Computed values

Within r2SCAN, a Si dangling orbital (•Si≡Ge2O) in the near-interface region of HfO₂/SiO₂ on (001)-oriented Si₀.₇₅Ge₀.₂₅ strained to the Si lattice (0.4 Å into the Si0.75Ge0.25 from interface 4, the lower (001) face of Si0.75Ge0.25 against SiO2, total charge -1, reaction: Si-H → bare Si + H in a nearby bond) (remark: one path at one site in one model; the bonds that change differ from those named; the same calculation in HSE06 missed its lab check) is found to have an energy of the transition state relative to the neutral passivated site alone and an electron at the conduction edge of Si0.75Ge0.25 of 2.37 eV and an energy of the final state relative to the neutral passivated site alone and an electron at the conduction edge of Si0.75Ge0.25 of 1.74 eV.